First-principles data

Task: estimate the DFT (PBE) result for ZrSiC2 (space group P3m1, #156).
Answer: V/N 13.4 Å³/atom

Q: What does PET-MAD-S 1.6+D3(BJ) (machine-learned potential) give for AlB5N6 (space group P-62m, #189) (+1.5% axial strain in the [1-100] direction)?
A: The V/N is 9.6 Å³/atom.

Task: estimate the DFT (PBE) result for SnTiSr2O6 (space group I4/m, #87) (at 6 GPa).
Answer: V/N 12.5 Å³/atom

Task: estimate the MACE-MPA-0 (machine-learned potential) result for Os2Hf Laves phase.
Answer: V/N 16.8 Å³/atom